Compound & System & Theory & Remark & Activation energy for defect diffusion (charge +1, 100–400 °C) [eV] & Base-10 logarithm of the diffusivity prefactor D0 in cm²/s in the +1 charge state, 100–400 °C \\
\hline
interstitial H in a non-crystalline In-Ga-Zn mixed oxide (In:Ga:Zn = 2:1:2 by moles of metal) & N = 161 atoms, sample 7 & DD-PBE0 + transition-state theory with r2SCAN prefactors & a learned potential made the glass; the activation energy is too high, to judge by measurements & 1.40 & -0.7 \\
interstitial H in amorphous In-Ga-Zn oxide (In:Ga:Zn = 3:2:1) & 174-atom sample no. 6 & r2SCAN + transition-state theory & a learned potential made the glass; the activation energy is too high, to judge by measurements & 1.01 & -1.9 \\